Calculations on a (2 0 1) slab of tetragonal Na3Li3Sb2 (space group P-4m2) with r2SCAN+rVV10 yield a surface energy per unit area of 0.55 J/m². Calculations on a (1 3 0) slab of orthorhombic Dy3Ni3Cu (space group Cmcm) (no spin) with r²SCAN yield a work function of 3.30 eV. With r2SCAN-L, we obtain for C40 niobium digermanide a total magnetic moment per atom of 0.00 μB per atom. Calculations on tetragonal Hf4Ta4Si9As3SeS3 (space group P4mm) with r²SCAN yield a mean surface energy of the equilibrium morphology of 0.59 J/m², a Wulff area ratio A_{hkl}/A_total for the dominant form of 75 %, a flatness of the crystal's equilibrium form of 6.24, an elongation of the Wulff shape of 1, a sphericity (Wulff construction) of 0.56 and a formation energy of a 5 nm nanoparticle of -0.721 eV/atom. Calculations on the (40-41) surface of Ho3As5O12 (space group R3) with r²SCAN (remark: perhaps lowered by a distortion) yield a surface energy per unit area of 0.78 J/m². With r2SCANh, we obtain for triclinic Ag23PbCdO4(PO4)7 (space group P1) a computed bandgap energy of 1.12 eV. With r²SCAN, we obtain for rhombohedral Ta5C4N (space group R3m) a formation energy from the elements of -0.78 eV/atom. Calculations on tetragonal InTi8Sn7F48 (space group P4/mmm) with HSE06 yield a computed band gap including spin-orbit coupling of 1.91 eV.